Within r2SCAN meta-GGA, orthorhombic YbNiSi₂(001) in No. 63 (ISPIN = 1) is found to have an electron work function of 4.2 eV.